DFT results

wurtzite Al0.67Sc0.33N doped with 16.7% La on the cation sites ((0001)-oriented film at +1% biaxial strain, single Al24Sc16La8N48 special quasirandom structure) was studied in r²SCAN+rVV10, where its mean Born effective charge of N (perpendicular to c) equals -3.01 e and its mean Born effective charge of N (along c) equals -3.14 e.
Within r²SCAN+rVV10, wurtzite GaN with Li on 4.17% of the cation sites and Zr on 8.33% of the cation sites (stress-free, one quasi-random Ga42Zr4Li2N48 cell) is found to have a mean Born effective charge of N (perpendicular to c) of -2.69 e and a mean Born effective charge of N (along c) of -2.84 e.
Within r²SCAN+rVV10, wurtzite AlN with Sr on 4.17% of the cation sites and Si on 4.17% of the cation sites (stress-free, one quasi-random Al44Sr2Si2N48 cell) is found to have a mean Born effective charge of N (perpendicular to c) of -2.56 e and a mean Born effective charge of N (along c) of -2.70 e.
wurtzite Al0.67Sc0.33N doped with 8.33% B on the cation sites ((0001)-oriented film at +1% biaxial strain, single Al28Sc16B4N48 special quasirandom structure) was studied in r²SCAN+rVV10, where its mean Born effective charge of N (perpendicular to c) equals -2.77 e and its mean Born effective charge of N (along c) equals -2.97 e.
wurtzite Al0.75Sc0.25N doped with 12.5% La on the cation sites (no applied stress, one SQS realization with cell contents Al30Sc12La6N48) was studied in r²SCAN+rVV10, where its mean Born effective charge of N (perpendicular to c) equals -2.91 e and its mean Born effective charge of N (along c) equals -3.05 e.
Within r²SCAN+rVV10, wurtzite Ga0.75Sc0.25N doped with 12.5% Lu on the cation sites (no applied stress, one SQS realization with cell contents Ga30Sc12Lu6N48) is found to have a mean Born effective charge of N (perpendicular to c) of -2.82 e and a mean Born effective charge of N (along c) of -3.01 e.
wurtzite Al0.83Sc0.17N doped with 4.17% La on the cation sites (no applied stress, one SQS realization with cell contents Al38Sc8La2N48) was studied in r²SCAN+rVV10, where its mean Born effective charge of N (perpendicular to c) equals -2.72 e and its mean Born effective charge of N (along c) equals -2.85 e.
wurtzite Al0.67Sc0.33N with substitutional Ca on 6.25% of cations, charge-compensated by N vacancies on 2.08% of the N sublattice (no applied stress, one SQS realization with cell contents Al29Sc16Ca3N47) was studied in r²SCAN+rVV10, where its mean Born effective charge of N (perpendicular to c) equals -2.78 e and its mean Born effective charge of N (along c) equals -2.94 e.
wz-AlN:Ca,Zr with 8.33% Ca and 8.33% Zr as percentages of all cation sites (no applied stress, one SQS realization with cell contents Al40Ca4Zr4N48) was studied in r²SCAN+rVV10, where its mean Born effective charge of N (perpendicular to c) equals -2.65 e and its mean Born effective charge of N (along c) equals -2.81 e.
Within r²SCAN+rVV10, wz-AlN:B,La with 12.5% B and 12.5% La as percentages of all cation sites (no applied stress, one SQS realization with cell contents Al36B6La6N48) is found to have a mean Born effective charge of N (perpendicular to c) of -2.72 e and a mean Born effective charge of N (along c) of -2.87 e.
Within r²SCAN+rVV10, wz-GaN:Zn,Sn with 16.7% Zn and 16.7% Sn as percentages of all cation sites (no applied stress, one SQS realization with cell contents Ga32Zn8Sn8N48) is found to have a mean Born effective charge of N (perpendicular to c) of -2.66 e and a mean Born effective charge of N (along c) of -2.80 e.
wurtzite Al0.67Sc0.33N with Mg on 8.33% of the cation sites and O on 8.33% of the anion sites (stress-free, one quasi-random Al28Sc16Mg4N44O4 cell) was studied in r²SCAN+rVV10, where its mean Born effective charge of N (perpendicular to c) equals -2.74 e, its mean Born effective charge of N (along c) equals -2.90 e, its mean Born effective charge of O (perpendicular to c) equals -2.28 e and its mean Born effective charge of O (along c) equals -2.51 e.
wurtzite Al0.75Sc0.25N doped with 16.7% La on the cation sites ((0001)-oriented film at -1% biaxial strain, single Al28Sc12La8N48 special quasirandom structure) was studied in r²SCAN+rVV10, where its mean Born effective charge of N (perpendicular to c) equals -2.98 e and its mean Born effective charge of N (along c) equals -3.08 e.
wz-Al0.75Sc0.25N with Ti and compensating vacancies on 12.5% and 4.17% of the cation lattice sites, respectively (no applied stress, one SQS realization with cell contents Al28Sc12Ti6N48) was studied in r²SCAN+rVV10, where its mean Born effective charge of N (perpendicular to c) equals -2.81 e and its mean Born effective charge of N (along c) equals -3.06 e.
Within r²SCAN+rVV10, wz-GaN:Zn,W with 12.5% Zn and 4.17% W as percentages of all cation sites (no applied stress, one SQS realization with cell contents Ga40Zn6W2N48) is found to have a mean Born effective charge of N (perpendicular to c) of -2.63 e and a mean Born effective charge of N (along c) of -2.79 e.
Within r²SCAN+rVV10, wurtzite Al0.83Sc0.17N doped with 2.08% Y on the cation sites (no applied stress, one SQS realization with cell contents Al39Sc8YN48) is found to have a mean Born effective charge of N (perpendicular to c) of -2.66 e and a mean Born effective charge of N (along c) of -2.81 e.
Within r²SCAN+rVV10, wz-AlN:Mg,Ta with 16.7% Mg and 8.33% Ta as percentages of all cation sites (no applied stress, one SQS realization with cell contents Al36Mg8Ta4N48) is found to have a mean Born effective charge of N (perpendicular to c) of -2.56 e and a mean Born effective charge of N (along c) of -2.73 e.